Simulation summary

| compound | symmetry | system | method | remark | result | experiment |
|---|---|---|---|---|---|---|
| BaPtSnGe2 | I4mm | neutral oxygen interstitial defect, 25-atom cell, chemical potentials of the pure elements | DFT (LDA) | doubtful: it includes the strain energy of another functional's geometry | E_f -2.88 eV | - |
| Hg2Zn3Te5 | Cm | - | DFT (r2SCAN) | - | hole effective mass mh* harmonically averaged over directions 0.149 m₀ | - |
| CaF2 | Fm-3m | Nb substituting for Ca, 1 in 8 | WC | - | theoretical width of the largest electronic gap close to EF 6.114 eV; theoretical energy separation between the highest filled and lowest empty states 0.000 eV | undoped CaF2 (Fm-3m): band gap 12.6 eV |
| Au4AgCu2 | Pbam | - | DFT (PBEsol) | - | mean density of states in a window of roughly ±0.4 eV centred on EF 0.317 states/eV per atom | - |